Calculated properties

OH-terminated α-cristobalite SiO2(101) with 4.9 single Si-OH groups per nm², band of the skeletal bend at C bonded to Mo and O (mixed with the skeletal bend at Mo bonded to five C and O; the 2nd highest in wavenumber of 4 such; 3 modes per cell) at the reacting site after the step Mo(CO)6 → Mo(CO)5* + CO, slab model with a cell area of 1.6 nm² | r2SCAN+rVV10 (remark: such values missed their lab check in r2SCAN+rVV10; the product may have lower forms) | lowest harmonic frequency in the band 538 1/cm | position of the band's highest-lying mode in the harmonic approximation 558 1/cm
p(2×2) asymmetric-dimer phase of bare Si(100), band of the antisymmetric deformation of CH3 bonded to N (mixed with the antisymmetric deformation of CH3 bonded to C; scissor of CH2 bonded to C and N; 10 modes per cell) at the reacting site after the step Hf(NEtMe)4 → Hf(NEtMe)3* + NEtMe*, slab model with a cell area of 1.2 nm² | r2SCAN+rVV10 (remark: the product may have lower forms) | lowest harmonic frequency in the band 1425 1/cm | position of the band's highest-lying mode in the harmonic approximation 1500 1/cm | harmonic vibrational frequency for an electric field normal to the surface 1454 1/cm | harmonic frequency for in-plane polarization 1461 1/cm
amorphous Si3N4 with 4.3 NH2 and 4.3 NH per nm², band of the antisymmetric N-H stretch of NH2 bonded to Si (the lower in wavenumber of 2 such; 2 modes per cell), 1.2 nm² cell | r2SCAN+rVV10 (remark: such values missed their lab check in r2SCAN+rVV10; one small patch, and a learned potential made the glass) | lowest harmonic frequency in the band 3559 1/cm | position of the band's highest-lying mode in the harmonic approximation 3568 1/cm